Crystal  Space group  Case  Theory  Remark  Conduction band minimum below the vacuum level [eV]
Cs₂HfCl₄Br₂  C2/m  (100)-oriented surface, 19.1 Å film  DFT-HSE06  -  1.90
PdF3  P321  (10-10) surface, 6.3 Å film  DFT (LDA)  -  8.05
Ga₂SSe₂  Cm  (010)-oriented surface, 7.5 Å film  DFT-HSE06  -  3.51
Cu₂ZrS₃  -  Se_{S} (next to 2 Cu and 2 Zr) in a sheet, 1 in 18  DFT-HSE06  -  4.47
InAlBP₃  Pmn2₁  (100)-oriented surface, 11.1 Å film  DFT-r2SCAN  -  4.19
KGdS2  R-3m  (11-20) surface, 8.1 Å film  DFT-r2SCAN  -  2.13
Li₂ZrO₃  Cmmm  (010)-oriented surface, 9.5 Å film  vdW-DF-cx  -  2.36
LaAuO  R3̄m  (112̄0)-oriented surface, 10.1 Å film  SCAN+rVV10  -  2.86
Y4CSn2  I4/mmm  (100) surface, 4.7 Å film  HISS  -  2.48
PdP₂S₆  C2  two-dimensional crystal, 1 layer  DFT (LDA)  -  5.41
Ag₂SiAs₂  I4̄2d  (110)-oriented surface, 7.2 Å film  r2SCAN+D3(BJ)-ATM  -  3.98
Ga3Al2As3Sb2  Cm  (010) surface, 4.1 Å film  r2SCAN+rVV10  -  3.64
BeGeSb2  I-42d  (110) surface, 8.2 Å film  HISS  -  4.57
Mg2Cd3S3Te2  R3m  (11-20) surface, 8.5 Å film  DFT-r2SCAN  -  3.74
La₃NPBi  P2₁/m  (010)-oriented surface, 8.6 Å film  DFT-HSE06  -  2.20
ordered Cd₀.₂₅Hg₀.₇₅Te  R3m  (112̄0)-oriented surface, 9.2 Å film  DFT-r2SCAN  doubtful: the cells may differ in a second way, such as a distortion that only some of them made, so their differences needn't come from the stated change  4.10
ScSe2  P-1  sheet, 2 layers  HSE06+D3  -  4.35
BaSn₂Te₃  P3̄m1  (112̄0)-oriented surface, 9.2 Å film  DFT-PBEsol  -  2.95
Pb₂HfRuO₆  I4/m  (100)-oriented surface, 5.6 Å film  HSEsol  doubtful: the run may have ended in a false, metastable or unconverged electronic or spin state  3.78
KFeMo₂O₈  P3̄m1  (101̄0)-oriented surface, 14.8 Å film  vdW-DF2  doubtful  5.35
Na₂SrCoO₄  I4̄  (100)-oriented surface, 8.5 Å film  r2SCAN+rVV10  -  5.02
CuC₂NH₂Br  -  Te_{Br} in a sheet, 16.7% Te  DFT-r2SCAN  doubtful  4.23
HgGeSb₂  I4̄2d  (110)-oriented surface, 4.5 Å film  DFT-PBEsol  -  4.41
RbLi2F3  I4/mmm  (100) surface, 9.6 Å film  r2SCAN+D3(BJ)-ATM  -  0.49
PbSnS2  P21/c  sheet, 1 layer  DFT (LDA)  -  3.27
CsO2Cl  Cmcm  (100) surface, 12.9 Å film  DFT-HSE06  -  1.55
ordered In₀.₄Ga₀.₆As₀.₂Sb₀.₈  R3m  (112̄0)-oriented surface, 8.8 Å film  SOGGA  -  3.87
Ga5P4Sb  Cm  (010) surface, 5.9 Å film  DFT-r2SCAN  -  4.88
CaZnAs  C2/m  (010)-oriented surface, 4.2 Å film  TM  -  2.81
ordered In₀.₆Al₀.₄As₀.₂Sb₀.₈  C2  (100)-oriented surface, 9.9 Å film  DFT-PBEsol  -  3.99
Al4PAsSb2  P3m1  (11-20) surface, 8.3 Å film  DFT-r2SCAN  -  3.79
KCuO₂  Cmcm  (100)-oriented surface, 4.5 Å film  GAM  -  2.32